First-principles data

SevenNet-l3i5 (machine-learned potential) run on Si2N2O in Cmc21, neutral Li interstitial, 30-atom cell, from the pure elements finished: formation enthalpy = -0.1 eV
LDA (VWN) run on Fe, (001) film, about 9 Å thick, with Co for the outermost Fe finished: density of states within about 0.2 eV of the Fermi energy = 1.544 states/eV per atom, spin polarization near E_F = -62.28 %, largest on-site spin moment = 2.447 Bohr magnetons
PBEsol run on GeSi3O8 in C2, Al-for-Si substitution (site 1 of 2), on 1 of 6 sublattice sites finished: substitution energy E_sub = 2.7 eV
LDA run on intermetallic W3Re in Immm, (010) slab, film 8.9 angstroms in thickness (remark: doubtful: it includes the strain energy of another functional's geometry) finished: E_surf = 3.6 J/m^2
r2SCAN run on Ni2GeSi in P2_1, (100) slab, film 9.2 angstroms in thickness finished: electron work function = 4.7 eV
r2SCAN+rVV10 run on Rb2SbCl6 in Fm-3m, (111) slab, film 5.8 angstroms in thickness finished: density of states within about 0.2 eV of the Fermi energy = 0.371 states/eV per atom
PBE run on GeSi2O6 in C2, Sb-for-Ge substitution, on 1 of 4 sublattice sites (remark: doubtful) finished: substitution energy E_sub = 2.5 eV
optB88-vdW run on Hf2SSeTe2 in Cm, Cl-for-S substitution (site 2 of 2), on 1 of 4 sublattice sites finished: density of states within about 0.4 eV of the Fermi energy = 0.216 states/eV per atom